DFT results

| Compound | Space group | Functional | Result |
|---|---|---|---|
| Ag₂ZnIn₂ intermetallic | #15 | r²SCAN | real permittivity ε′ at 633 nm -28; imaginary permittivity ε″ at 633 nm 20 |
| LiEuGe2 | Pnma | r²SCAN | modulus of elasticity in shear 38.5 GPa; elastic modulus 90.6 GPa; Poisson ratio (ν) 0.18; ρ 5.87 g/cm³; bulk modulus 45.3 GPa; elastic anisotropy index Aᵁ 0.45 |
| CdNpO₄ (cadmium neptunium oxide) | #65 | r²SCAN | hole eff. mass (b direction) 43 m0 |
| CaNiAl₃ intermetallic | #62 | r²SCAN | unscreened Drude plasma energy 3.62 eV; lowest of the three principal unscreened plasma energies 2.81 eV; lowest bulk plasmon energy 14.37 eV; localised surface plasmon Q factor (−ε1/ε2) for 633 nm light 0.05; opaque-surface solar absorptance α_sol 40 %; light transmittance τv of a 10 nm layer 25 % |